## S diffusion step along Si⁰–Si²⁺–O for entry 30 of Si(001)–SiO2 interface model A (Si–Si separation of 2.39 Å, Si–O–Si angle of 141 degrees)
HSE06 (VASP, on a learned potential's structure, cutoff ev: 600, fock grid: Normal, mesh: 4) results
energy change ΔE of the diffusion jump: 1.54 eV

## Si migration along the Si³⁺–Ge–Si⁴⁺ path (Ge replacing O) at the Si(001)/SiO2 interface (model A, across-type path 4, Si–O–Si angle 131°)
HSE06 results
energy change ΔE of the diffusion jump: -0.930 eV